the reaction Mo(CO)6* → Mo(CO)5* + CO* on Mo(110) precovered with 9.1 CO per nm² (1.75 nm² cell) was studied in optB88-vdW//rev-vdW-DF2 (remark: the same calculation in rev-vdW-DF2 missed its lab check on clean surfaces' barriers; any barrier to entering the layer is left out), where its saddle-point energy with respect to the gaseous reactant equals -1.82 eV.
the reaction Ru(EtCp)2* → Ru(EtCp)* + (EtCp)* on Ru(0001) precovered with 3.8 CO per nm² (surface cell area 1.59 nm²) was studied in r²SCAN+rVV10//rev-vdW-DF2 (remark: the same calculation in rev-vdW-DF2 missed its lab check on clean surfaces' barriers; any barrier to entering the layer is left out; the saddle is mainly another motion than the bond's breaking), where its saddle-point energy with respect to the gaseous reactant equals -0.89 eV.
Within rev-vdW-DF2, the reaction Ir(CH2CHCHCH2)(Cp)* → Ir(CH2CHCCH2)(Cp)* + H* on Ir(111) precovered with 5.6 NH per nm² (surface cell area 1.61 nm²) (remark: this method missed its lab check on clean surfaces' barriers; the layer has a lower arrangement that the search missed; counts from the reactant's rearranged layer; the top may be too high, as its layer is in a higher form than the reactant's; the search may have missed a lower arrangement of the layer; any barrier to entering the layer is left out) is found to have a saddle-point energy with respect to the gaseous reactant of 0.20 eV.
the reaction Rh(MeCp)(chd)* → Rh(cyclo[C(CH2)CHCHCHCH])(chd)* + H* on Rh(211) precovered with 11.2 H per nm² (1.78 nm² cell, chd: 1,3-cyclohexadiene) was studied in rev-vdW-DF2 (remark: this method missed its lab check on clean surfaces' barriers; the saddle has no imaginary mode on a rigid slab), where its saddle-point energy with respect to the gaseous reactant equals -1.64 eV and its change in apparent activation energy relative to the clean surface, both measured from the gas phase equals 1.04 eV.
Within RPBE//rev-vdW-DF2, Br elimination from adsorbed MoO2Br2 to adsorbed MoO2Br on Si-terminated Mo3Si(110) already carrying 7.4 Br/nm² (surface cell area 1.35 nm²) (remark: only an estimate, as no saddle converged) is found to have a saddle-point energy with respect to the gaseous reactant of 3.86 eV.
the reaction SiH3N(CH3)2* → N(CH3)2* + SiH3* on Co/Si-terminated CoSi(100) precovered with 4.3 PF3 per nm² (1.17 nm² cell) was studied in rev-vdW-DF2 (remark: this method missed its lab check on clean surfaces' barriers; only an estimate, as no saddle converged), where its saddle-point energy with respect to the gaseous reactant equals 0.81 eV and its change in apparent activation energy relative to the clean surface, both measured from the gas phase equals 1.84 eV.
Within rev-vdW-DF2, the reaction SiH3N(CH3)2* → N(CH3)2* + SiH3* on Si-terminated C54-TiSi2(111) precovered with 17.6 Ti per nm² (1.36 nm² cell) (remark: this method missed its lab check on clean surfaces' barriers; the program warned about an electronic state) is found to have a saddle-point energy with respect to the gaseous reactant of -2.52 eV.
Within RPBE//rev-vdW-DF2, the reaction SiI3OC(CH3)(CHC(CH3)(O))* → SiI2OC(CH3)(CHC(CH3)(O))* + I* on Co/Si-terminated CoSi2(110) (remark: the saddle has no imaginary mode on a rigid slab) is found to have a saddle-point energy with respect to the gaseous reactant of 0.60 eV.
WBr5* dissociation into WBr4* and Br* on the Si-terminated (112) surface of tetragonal WSi2 with 6.4 preadsorbed Cl atoms per nm² (surface cell area 1.24 nm²) was studied in rev-vdW-DF2 (remark: this method missed its lab check on clean surfaces' barriers; the layer has a lower arrangement that the search missed; the surface itself rearranges; the layer rearranges into a higher form than its reference, and a lower one may exist; may include a further rebuilding of the surface; any barrier to entering the layer is left out), where its saddle-point energy with respect to the gaseous reactant equals -0.50 eV.
the reaction Al(EtCp)I2* → Al(EtCp)I* + I* on Al/Ir-terminated IrAl(110) was studied in RPBE//rev-vdW-DF2 (remark: DFT didn't follow the whole path), where its saddle-point energy with respect to the gaseous reactant equals -1.50 eV.
surface Al(C2H5)3 splitting into Al(C2H5)2 and C2H5, all adsorbed, on Al/Ni-terminated NiAl(110) precovered with 1.2 iPr-amd per nm² (1.64 nm² cell, iPr-amd: N,N'-diisopropylacetamidinate) was studied in rev-vdW-DF2 (remark: this method missed its lab check on clean surfaces' barriers; an earlier saddle may be higher), where its saddle-point energy with respect to the gaseous reactant equals -0.34 eV.
the reaction Al(N(CH3)2)3* → Al(N(CH3)2)2* + N(CH3)2* on Al-terminated θ-CuAl2(001) precovered with 1.1 iPr-amd per nm² (1.83 nm² cell, iPr-amd: N,N'-diisopropylacetamidinate) was studied in RPBE//rev-vdW-DF2, where its saddle-point energy with respect to the gaseous reactant equals 0.89 eV and its change in apparent activation energy relative to the clean surface, both measured from the gas phase equals 1.37 eV.
the reaction AlH3(N(CH3)3)* → AlH2(N(CH3)3)* + H* on Al-terminated γ-TiAl(110) precovered with 7.3 Br per nm² (surface cell area 1.37 nm²) was studied in optB88-vdW//rev-vdW-DF2 (remark: the same calculation in rev-vdW-DF2 missed its lab check on clean surfaces' barriers; the layer has a lower arrangement that the search missed; the surface itself rearranges; counts from the reactant's rearranged layer; the top may be too high, as its layer is in a higher form than the reactant's; may include a further rebuilding of the surface; any barrier to entering the layer is left out), where its saddle-point energy with respect to the gaseous reactant equals -1.70 eV.
Si3H8(a) → SiH3SiH2SiH2(a) + H(a) on Si-terminated TaSi2(10-12) predosed to a coverage of 9.2 Cl atoms/nm² (surface cell area 1.53 nm²) was studied in optB88-vdW//rev-vdW-DF2 (remark: the same calculation in rev-vdW-DF2 missed its lab check on clean surfaces' barriers; the layer has a lower arrangement that the search missed; the surface itself rearranges; the layer rearranges into a higher form than its reference, and a lower one may exist; may include a further rebuilding of the surface; the layer is metastable; getting through the layer probably has a higher barrier), where its saddle-point energy with respect to the gaseous reactant equals 0.58 eV.
SiBr2Cl2* → SiBr2Cl* + Cl* on the Sc/Si-terminated ScSi(010) surface (lattice constants c < a < b) was studied in optB88-vdW//rev-vdW-DF2 (remark: the same calculation in rev-vdW-DF2 missed its lab check; it probably has a faster way to split; only an estimate, as no saddle converged; a reactant or product has no intact minimum), where its saddle-point energy with respect to the gaseous reactant equals -0.62 eV.
RuCl4(a) → RuCl3(a) + Cl(a) on Al-terminated RuAl(100) predosed to a coverage of 16.7 H atoms/nm² (surface cell area 1.07 nm²) was studied in RPBE//rev-vdW-DF2 (remark: the layer rearranges into a higher form than its reference, and a lower one may exist; any barrier to entering the layer is left out), where its saddle-point energy with respect to the gaseous reactant equals -4.51 eV.
Within rev-vdW-DF2, the reaction RuF5* → RuF4* + F* on Ru/Si-terminated CsCl-type RuSi(110) precovered with 16.5 Ru per nm² (0.97 nm² cell) (remark: this method missed its lab check on clean surfaces' barriers) is found to have a saddle-point energy with respect to the gaseous reactant of -4.89 eV.